Calculated properties

Calculations on an O vacancy occupied by a single H atom in amorphous In-Ga-Zn-O (In:Ga:Zn = 1:3:2) (charge +1, with H bonded to Ga at 1.69 Å, Ga at 1.77 Å, and 2.50 Å from the nearest O) with r2SCAN (remark: a learned potential made the glass; this method's wavenumbers just missed their lab check) yield a largest harmonic wavenumber of the hydrogen vibrations of 1574 1/cm and a net Bader charge of H of -0.48 e.
With r2SCAN, we obtain for H interstitial in amorphous InGaZnO4 (cooling rate 3 K/ps) (charge -1, with H bonded to Ga at 1.65 Å, In at 2.17 Å, and 2.60 Å from the nearest O) (remark: a learned potential made the glass; this method's wavenumbers just missed their lab check) a largest harmonic wavenumber of the hydrogen vibrations of 1558 1/cm and a net Bader charge of H of -0.47 e.
Calculations on an O vacancy occupied by a single H atom in amorphous In-Ga-Zn-O (In:Ga:Zn = 2:3:1) (charge +1, with H bonded to In at 1.77 Å, Zn at 1.92 Å, and 2.61 Å from the nearest O) with r2SCAN (remark: a learned potential made the glass; this method's wavenumbers just missed their lab check) yield a largest harmonic wavenumber of the hydrogen vibrations of 1608 1/cm and a net Bader charge of H of -0.39 e.
With r2SCAN, we obtain for an O vacancy holding one H in amorphous In-Ga-Zn oxide (In:Ga:Zn = 3:2:1) (charge +1, with H bonded to In at 1.80 Å, In at 2.36 Å, and 2.77 Å from the nearest O) (remark: a learned potential made the glass; this method's wavenumbers just missed their lab check) a largest harmonic wavenumber of the hydrogen vibrations of 1494 1/cm and a net Bader charge of H of -0.42 e.
Calculations on interstitial H in amorphous Ga2O3 (charge -1, with H bonded to Ga at 1.57 Å, and 2.27 Å from the nearest O) with r2SCAN (remark: a learned potential made the glass; this method's wavenumbers just missed their lab check) yield a largest harmonic wavenumber of the hydrogen vibrations of 1886 1/cm and a net Bader charge of H of -0.43 e.
With r2SCAN, we obtain for an O vacancy occupied by a single H atom in amorphous In-Ga-Zn-O (In:Ga:Zn = 4:1:1) (charge -1, with H bonded to In at 1.77 Å, and 2.64 Å from the nearest O) (remark: a learned potential made the glass; this method's wavenumbers just missed their lab check) a largest harmonic wavenumber of the hydrogen vibrations of 1563 1/cm and a net Bader charge of H of -0.42 e.
Calculations on interstitial H in amorphous In-Ga-Zn oxide (In:Ga:Zn = 1:4:1) (charge -1, with H bonded to Ga at 1.59 Å, Zn at 1.80 Å, and 2.50 Å from the nearest O) with r2SCAN (remark: a learned potential made the glass; this method's wavenumbers just missed their lab check) yield a largest harmonic wavenumber of the hydrogen vibrations of 1931 1/cm and a net Bader charge of H of -0.45 e.
Calculations on interstitial hydrogen in amorphous gallium zinc oxide (Ga:Zn = 1:1) (charge -1, with H bonded to Zn at 1.60 Å, Zn at 1.82 Å, and 2.43 Å from the nearest O) with r2SCAN (remark: a learned potential made the glass; this method's wavenumbers just missed their lab check) yield a largest harmonic wavenumber of the hydrogen vibrations of 1687 1/cm and a net Bader charge of H of -0.41 e.
Calculations on interstitial hydrogen in amorphous indium gallium oxide (In:Ga = 1:5) (charge -1, with H bonded to Ga at 1.54 Å, and 2.56 Å from the nearest O) with r2SCAN (remark: a learned potential made the glass; this method's wavenumbers just missed their lab check) yield a largest harmonic wavenumber of the hydrogen vibrations of 2008 1/cm and a net Bader charge of H of -0.37 e.
With r2SCAN, we obtain for interstitial H in amorphous In-Ga oxide (In:Ga = 3:1) (charge -1, with H bonded to In at 1.82 Å, In at 1.94 Å, and 2.36 Å from the nearest O) (remark: a learned potential made the glass; this method's wavenumbers just missed their lab check) a largest harmonic wavenumber of the hydrogen vibrations of 1653 1/cm and a net Bader charge of H of -0.43 e.
With r2SCAN, we obtain for an O vacancy holding one H in amorphous Ga-Zn oxide (Ga:Zn = 2:1) (charge -1, with H bonded to Ga at 1.57 Å, Zn at 2.01 Å, and 2.57 Å from the nearest O) (remark: a learned potential made the glass; this method's wavenumbers just missed their lab check) a largest harmonic wavenumber of the hydrogen vibrations of 1885 1/cm and a net Bader charge of H of -0.43 e.
Calculations on the V_O+H complex in a-InZnO with In:Zn = 5:1 (charge +1, with H bonded to Zn at 1.62 Å, In at 1.90 Å, and 2.72 Å from the nearest O) with r2SCAN (remark: a learned potential made the glass; this method's wavenumbers just missed their lab check) yield a largest harmonic wavenumber of the hydrogen vibrations of 1675 1/cm and a net Bader charge of H of -0.42 e.
Calculations on interstitial hydrogen in amorphous gallium zinc oxide (Ga:Zn = 5:1) (charge -1, with H bonded to Ga at 1.55 Å, Ga at 2.04 Å, and 2.40 Å from the nearest O) with r2SCAN (remark: a learned potential made the glass; this method's wavenumbers just missed their lab check) yield a largest harmonic wavenumber of the hydrogen vibrations of 1965 1/cm and a net Bader charge of H of -0.37 e.
With r2SCAN, we obtain for a-In-Ga-Zn-O (In:Ga:Zn = 3:1:2) containing an H_i defect (charge -1, with H bonded to In at 1.74 Å, and 2.53 Å from the nearest O) (remark: a learned potential made the glass; this method's wavenumbers just missed their lab check) a largest harmonic wavenumber of the hydrogen vibrations of 1682 1/cm and a net Bader charge of H of -0.37 e.
With r2SCAN, we obtain for a-In-Ga-Zn-O (In:Ga:Zn = 2:2:1) containing an H_i defect (charge -1, with H bonded to Zn at 1.76 Å, In at 1.83 Å, and 2.23 Å from the nearest O) (remark: a learned potential made the glass; this method's wavenumbers just missed their lab check) a largest harmonic wavenumber of the hydrogen vibrations of 1594 1/cm and a net Bader charge of H of -0.44 e.
With r2SCAN, we obtain for interstitial hydrogen in amorphous indium gallium oxide (In:Ga = 2:1) (charge -1, with H bonded to In at 1.83 Å, In at 2.42 Å, and 2.45 Å from the nearest O) (remark: a learned potential made the glass; this method's wavenumbers just missed their lab check) a largest harmonic wavenumber of the hydrogen vibrations of 1386 1/cm and a net Bader charge of H of -0.43 e.
Calculations on interstitial hydrogen in amorphous indium tungsten oxide (In:W = 14:1) (charge -1, with H bonded to In at 1.96 Å, In at 1.99 Å, and 2.60 Å from the nearest O) with r2SCAN (remark: a learned potential made the glass; this method's wavenumbers just missed their lab check) yield a largest harmonic wavenumber of the hydrogen vibrations of 1335 1/cm and a net Bader charge of H of -0.48 e.
With r2SCAN, we obtain for the V_O+H complex in a-InZnO with In:Zn = 1:1 (charge +1, with H bonded to Zn at 1.63 Å, Zn at 1.76 Å, and 2.66 Å from the nearest O) (remark: a learned potential made the glass; this method's wavenumbers just missed their lab check) a largest harmonic wavenumber of the hydrogen vibrations of 1630 1/cm and a net Bader charge of H of -0.44 e.
With r2SCAN, we obtain for an O vacancy holding one H in amorphous In-Ga-Zn oxide (In:Ga:Zn = 10:1:1) (charge +1, with H bonded to In at 1.83 Å, In at 1.94 Å, and 2.66 Å from the nearest O) (remark: a learned potential made the glass; this method's wavenumbers just missed their lab check) a largest harmonic wavenumber of the hydrogen vibrations of 1609 1/cm and a net Bader charge of H of -0.44 e.
With r2SCAN, we obtain for a-In-Ga-Zn-O (In:Ga:Zn = 1:2:1) containing an H_i defect (charge -1, with H bonded to In at 1.78 Å, and 2.58 Å from the nearest O) (remark: a learned potential made the glass; this method's wavenumbers just missed their lab check) a largest harmonic wavenumber of the hydrogen vibrations of 1546 1/cm and a net Bader charge of H of -0.40 e.
Calculations on an O vacancy occupied by a single H atom in amorphous In-Ga-Zn-O (In:Ga:Zn = 2:1:1) (charge +1, with H bonded to Ga at 1.63 Å, In at 2.14 Å, and 2.59 Å from the nearest O) with r2SCAN (remark: a learned potential made the glass; this method's wavenumbers just missed their lab check) yield a largest harmonic wavenumber of the hydrogen vibrations of 1668 1/cm and a net Bader charge of H of -0.46 e.
With r2SCAN, we obtain for interstitial hydrogen in amorphous gallium zinc oxide (Ga:Zn = 1:2) (charge -1, with H bonded to Zn at 1.69 Å, Ga at 1.79 Å, and 2.46 Å from the nearest O) (remark: a learned potential made the glass; this method's wavenumbers just missed their lab check) a largest harmonic wavenumber of the hydrogen vibrations of 1489 1/cm and a net Bader charge of H of -0.47 e.
With r2SCAN, we obtain for an O vacancy holding one H in amorphous In-Zn oxide (In:Zn = 1:2) (charge -1, with H bonded to Zn at 1.63 Å, Zn at 1.70 Å, and 2.48 Å from the nearest O) (remark: a learned potential made the glass; this method's wavenumbers just missed their lab check) a largest harmonic wavenumber of the hydrogen vibrations of 1539 1/cm and a net Bader charge of H of -0.45 e.
Calculations on an O vacancy occupied by a single H atom in amorphous In-Ga-Zn-O (In:Ga:Zn = 1:1:4) (charge -1, with H bonded to Zn at 1.62 Å, Zn at 1.80 Å, Zn at 2.23 Å, and 2.46 Å from the nearest O) with r2SCAN (remark: a learned potential made the glass; this method's wavenumbers just missed their lab check) yield a largest harmonic wavenumber of the hydrogen vibrations of 1608 1/cm and a net Bader charge of H of -0.45 e.
With r2SCAN, we obtain for a-In-Ga-Zn-O (In:Ga:Zn = 5:1:6) containing an H_i defect (charge -1, with H bonded to Ga at 1.59 Å, and 2.44 Å from the nearest O) (remark: a learned potential made the glass; this method's wavenumbers just missed their lab check) a largest harmonic wavenumber of the hydrogen vibrations of 1769 1/cm and a net Bader charge of H of -0.42 e.
With r2SCAN, we obtain for an O vacancy occupied by a single H atom in amorphous In-Ga-Zn-O (In:Ga:Zn = 5:1:3) (charge +1, with H bonded to In at 1.89 Å, In at 2.06 Å, and 2.80 Å from the nearest O) (remark: a learned potential made the glass; this method's wavenumbers just missed their lab check) a largest harmonic wavenumber of the hydrogen vibrations of 1336 1/cm and a net Bader charge of H of -0.46 e.
Calculations on interstitial H in amorphous In2O3 (charge -1, with H bonded to In at 1.89 Å, In at 2.04 Å, and 2.60 Å from the nearest O) with r2SCAN (remark: a learned potential made the glass; this method's wavenumbers just missed their lab check) yield a largest harmonic wavenumber of the hydrogen vibrations of 1318 1/cm and a net Bader charge of H of -0.46 e.
With r2SCAN, we obtain for interstitial H in amorphous In-Zn oxide (In:Zn = 1:3) (charge -1, with H bonded to Zn at 1.63 Å, Zn at 1.73 Å, and 2.50 Å from the nearest O) (remark: a learned potential made the glass; this method's wavenumbers just missed their lab check) a largest harmonic wavenumber of the hydrogen vibrations of 1601 1/cm and a net Bader charge of H of -0.43 e.
Calculations on the V_O+H complex in a-GaZnO with Ga:Zn = 1:5 (charge +1, with H bonded to Ga at 1.65 Å, Zn at 1.79 Å, and 2.83 Å from the nearest O) with r2SCAN (remark: a learned potential made the glass; this method's wavenumbers just missed their lab check) yield a largest harmonic wavenumber of the hydrogen vibrations of 1655 1/cm and a net Bader charge of H of -0.45 e.